First-principles data

Ba$_{2}$Al$_{4}$Si$_{3}$Ge (P$\bar{4}$m2)
functional: DFT-HSE06
density of states N(E) averaged over approximately E$_{F}$ ± 0.2 eV: 0.296 states/eV per atom
isotropic shear modulus μ (Hill approximation): 33.49 GPa
VRH-averaged elastic modulus E: 85.17 GPa
C11: 91.66 GPa
C12: 60.83 GPa
C13: 32.70 GPa

Y$_{4}$BiP$_{2}$Se (P2/m)
functional: AM05
density of states N(E) averaged over approximately E$_{F}$ ± 0.2 eV: 0.283 states/eV per atom

ZrAu$_{4}$ (I4/m), with the lattice vectors of TiAu$_{4}$
functional: PBEsol+SOC
density of states N(E) averaged over approximately E$_{F}$ ± 0.2 eV: 0.382 states/eV per atom

Ba$_{4}$ZnIn (P4/mmm), with the lattice vectors of Sr$_{4}$ZnIn
functional: optB88-vdW
density of states N(E) averaged over approximately E$_{F}$ ± 0.2 eV: 0.875 states/eV per atom

VAs$_{4}$ (C2/c)
functional: rMS-RPBEl
density of states N(E) averaged over approximately E$_{F}$ ± 0.2 eV: 0.472 states/eV per atom

CdY$_{2}$Ag (P4/mmm), (001) plane strained biaxially by +2.4%
functional: WC
density of states N(E) averaged over approximately E$_{F}$ ± 0.2 eV: 0.932 states/eV per atom
mean carrier speed at the Fermi energy: 3.008 10⁵ m/s
mean in-plane stress σ$_{∥}$ (positive = tensile): 1.883 GPa

PdAuAgIn (P42/mmc)
functional: optB88-vdW
density of states N(E) averaged over approximately E$_{F}$ ± 0.2 eV: 0.370 states/eV per atom

Al3B2As4Sb (R3m)
functional: PBEsol+D3(BJ)-ATM
density of states N(E) averaged over approximately E$_{F}$ ± 0.2 eV: 0.120 states/eV per atom

MgScCu2 (Fm-3m)
functional: DFT-r2SCAN
density of states N(E) averaged over approximately E$_{F}$ ± 0.2 eV: 0.617 states/eV per atom
mean carrier speed at the Fermi energy: 5.456 10⁵ m/s

WOF3 (Cmcm), +1.6% biaxial strain in the (100) plane
functional: HISS+SOC
density of states N(E) averaged over approximately E$_{F}$ ± 0.2 eV: 0.166 states/eV per atom

NiCu3 (Pm-3m)
functional: DFT (LDA)
density of states N(E) averaged over approximately E$_{F}$ ± 0.2 eV: 0.535 states/eV per atom
mean carrier speed at the Fermi energy: 4.864 10⁵ m/s

GaAl$_{2}$N$_{2}$P (P3m1), -2.25% strain applied along the [11$\bar{2}$0] axis
functional: DFT-PBEsol
density of states N(E) averaged over approximately E$_{F}$ ± 0.2 eV: 0.114 states/eV per atom
ΔE vs. the undeformed cell: 3.846 meV atom⁻¹
σ (uniaxial, tension positive): -3.799 GPa

C15 TaV$_{2}$, (111) plane strained biaxially by -0.8%
functional: r²SCAN+D3(BJ)-ATM
density of states N(E) averaged over approximately E$_{F}$ ± 0.2 eV: 1.474 states/eV per atom
ΔE vs. the undeformed cell: 0.630 meV atom⁻¹
mean in-plane stress σ$_{∥}$ (positive = tensile): -1.423 GPa

HfSn$_{2}$ (Cmcm), (001) plane strained biaxially by -1.5%
functional: r²SCAN+rVV10
density of states N(E) averaged over approximately E$_{F}$ ± 0.2 eV: 0.333 states/eV per atom

RhAg$_{2}$ (I4/mmm)
functional: DFT-r2SCAN
density of states N(E) averaged over approximately E$_{F}$ ± 0.2 eV: 0.690 states/eV per atom
mean carrier speed at the Fermi energy: 4.937 10⁵ m/s
near-E$_{F}$ spin polarization: -50.75 %
highest spin moment of any atom: 0.834 Bohr magnetons
direction-averaged Drude plasma frequency: 6.444 eV
in-plane Drude plasma frequency: 6.877 eV

VWSb4 (Cm)
functional: DFT-r2SCAN
density of states N(E) averaged over approximately E$_{F}$ ± 0.2 eV: 0.456 states/eV per atom